Compound & System & Method & Remark & Solute segregation energy, referenced to a substitutional site in bulk Ag (negative values favour segregation) [eV] \\
\hline
Te segregated at the Σ5 (210)[001] symmetric tilt grain boundary in fcc Ag & solute on the roomiest Ag site, 0.75 nm² of boundary per solute atom & r2SCAN meta-GGA & this method missed its lab check & -0.60 \\